{"formula": "pristine RuAl(110)", "case": "surface Ru atom (bonded to 6 Al and 4 Ru, and to 2 Cl of the adsorbate; 0.2 Å above the adsorbate-free surface's top heavy atom) beside reacted MoCl5 (split into Cl4Mo (on Al and Ru) and Cl (on Al and Ru)), surface coverage 1.00 nm⁻²", "xc": "PBEsol ΔSCF on r²SCAN+rVV10 geometries", "remark": "its lab check passed, but had no case like this; other products may be lower", "ruthenium 3d5/2 core-electron binding energy shift (ΔCEBE) from the same level in the substrate [eV]": 0.13}